{"formula": "W (110), bare", "case": "reaction HfCl4 → HfCl3* + Cl* at a full inhibitor layer of 1,2,4-triazole (bound by triazole → C2H3N3*; 2.7 per nm²), less one molecule per cell,, at a gas pressure of 10 Pa, in a 1.48 nm² simulation cell", "xc": "transition-state theory on r²SCAN+rVV10", "remark": "not checked against measurements; an unconfirmed saddle; with estimated vibrations", "Arrhenius activation energy referenced to the adsorbed state at 250 °C [eV]": 0.17, "log10 of the forward prefactor in s⁻¹ at 250 °C, with the adsorbed state as the initial state": 13.1, "log10 of the first-order rate constant for reaction of the adsorbed species, in s⁻¹, at 250 °C": 11.5, "decadic logarithm of the reverse reaction rate constant, k in s⁻¹, at 250 °C": 12.4, "log10 of the one-way (forward) rate per site in s⁻¹ at 250 °C, with no reverse reaction": 4.1}